r²SCAN gives AuHg2In3Li3 [P-62m, no. 189] a number of electrons in occupied 5p states per In atom of 2.6 and a barycentre of the filled part of the In 5p band referenced to the Fermi energy of -2.88 eV.
r²SCAN predicts that Co2LaSi4Y [Amm2, no. 38] has a plasma energy of 3.07 eV, a root-mean-square Fermi velocity of 3.70 ×10⁵ m/s, a ρ·λ of 21.0 ×10⁻¹⁶ Ω m², a minimum plasma frequency of 1.94 eV, a Drude plasma energy (maximum over directions) of 3.84 eV and a ρλ product along the best axis of 14.5 ×10⁻¹⁶ Ω m².
r2SCAN+U predicts that AgBaF7Fe [Cc, no. 9] has a shear modulus of 19.1 GPa, a Young modulus of 50.2 GPa, a Poisson coefficient of 0.31, a ρ of 5.01 g/cc, a bulk modulus of elasticity of 43.4 GPa and an AU of 1.7.
HSE06 predicts that AuCl8Ga2 [C2/m, no. 12] has a calculated band-gap energy of 1.8 eV.